Calculated properties

When YBr3 (yttrium(III) bromide) (P63/m, no. 176) (on the lattice of CeBr3) is calculated with PBEsol+SOC, the reciprocal of the direction-averaged inverse hole effective mass is 0.879 m_0.
We ran DFT-PBEsol on ordered MgS0.6Se0.4 (Cm, no. 8) and found that its reciprocal of the direction-averaged inverse hole effective mass is 0.894 m_0.
When ZnSiO3 (zinc metasilicate) (R32, no. 155) (-0.5% biaxial strain in the (0001) plane) is calculated with DFT-r2SCAN (remark: doubtful), the reciprocal of the direction-averaged inverse hole effective mass is 1.292 m_0.
We ran DFT (LDA) on KNiO6I (P312, no. 149) (remark: doubtful) and found that its reciprocal of the direction-averaged inverse hole effective mass is 4.025 m_0.
We ran DFT-r2SCAN on CsAuHgS2 (Cmme, no. 67) (remark: doubtful) and found that its reciprocal of the direction-averaged inverse hole effective mass is 0.863 m_0.
We ran DFT-r2SCAN on rhombohedral perovskite lanthanum gallate (+5.4% shear strain between [0001] and [1-100]) and found that its reciprocal of the direction-averaged inverse hole effective mass is 1.293 m_0, its energy relative to the unstrained structure is 9.148 meV/atom and its τ is 4.623 GPa.
When CTe2 (carbon ditelluride) (Pbcn, no. 60) is calculated with r²SCAN+D3(BJ) (remark: doubtful), the reciprocal of the direction-averaged inverse hole effective mass is 0.392 m_0.
We ran PBEsol+D3(BJ) on α-CF4 (C2/c) (at 3 GPa) (remark: doubtful) and found that its reciprocal of the direction-averaged inverse hole effective mass is 5.629 m_0.
When Na2InBiI6 (R3, no. 146) (-0.5% biaxial strain in the (0001) plane) is calculated with mBEEF, the reciprocal of the direction-averaged inverse hole effective mass is 0.446 m_0.
When ZnAl2S2TeSe (P1) is calculated with DFT-PBEsol, the reciprocal of the direction-averaged inverse hole effective mass is 0.902 m_0 and the median of the energy distribution of optical transitions is 5.360 eV.
We ran DFT-PBEsol on CsNaBr2 (P4/nmm) (-1.5% biaxial strain in the (001) plane) and found that its reciprocal of the direction-averaged inverse hole effective mass is 1.168 m_0, its energy relative to the unstrained structure is 1.881 meV/atom and its average in-plane stress (σxx + σyy)/2 (tensile > 0) is -0.529 GPa.
We ran DFT-r2SCAN on C10H8BrNO2S (P-1, no. 2) (remark: doubtful) and found that its reciprocal of the direction-averaged inverse hole effective mass is 2.973 m_0.
We ran DFT-r2SCAN on CsK3Cl8F4 (I4/mmm) (remark: doubtful) and found that its reciprocal of the direction-averaged inverse hole effective mass is 2.310 m_0.
When tetragonal SrHfO3 (I4/mcm) (+1.5% uniaxial strain along [110], other dimensions held) is calculated with DFT-HSE06 (remark: doubtful: two programs disagree under PBEsol), the reciprocal of the direction-averaged inverse hole effective mass is 2.028 m_0.
When InCrGaF6 (C2) is calculated with HISS (remark: doubtful), the reciprocal of the direction-averaged inverse hole effective mass is 5.338 m_0.
We ran AM05 on La2SiO5 (C2/c) and found that its reciprocal of the direction-averaged inverse hole effective mass is 2.201 m_0.